HSE12+SOC run on A15 W3Si, Ge_{Si}, 25% Ge doping finished: D(E) averaged from about 0.4 eV below to about 0.4 eV above EF = 0.340 states/eV per atom
PBE0 run on TeS (space group P1, no. 1), N_{S} (site 3 of 3), 1 in every 12 substituted (remark: doubtful: a missing or small moment may come from starting with too little spin, or none) finished: theoretical widest band gap in the vicinity of the Fermi level = 0.853 eV, theoretical energy gap between occupied and unoccupied states = 0.000 eV, total spin magnetic moment of the cell = 0.000 Bohr magnetons, max. atomic spin moment ms = 0.000 Bohr magnetons
r2SCAN run on (11-20) WTaN2 surface (space group P3m1, no. 156), 7.5 Å thin film finished: ionization potential = 3.84 eV
PBEsol run on GaCu2LaGe (space group I4mm, no. 107), Au_{Ga}, 1 in every 5 substituted finished: D(E) averaged from about 0.4 eV below to about 0.4 eV above EF = 0.423 states/eV per atom
PET-OMat-S (machine-learned potential) run on (100) Al2Ag2Co surface (space group I4mm, no. 107), 11.8 Å thin film finished: surface energy σ = 1.22 J/m2
HSE06 run on LaRhAl2 (space group Cmcm), (110) surface, 11.8 Å film finished: theoretical band gap Eg = 0.00 eV
r2SCAN+rVV10 run on BeZn3Se4 (space group R3m) finished: average volume per atom = 21.1 Å³/atom
r2SCAN run on cubic magnesium germanide, P_{Mg}, 1 in every 16 substituted (remark: doubtful) finished: total spin magnetic moment of the cell = 0.333 Bohr magnetons, max. atomic spin moment ms = 0.115 Bohr magnetons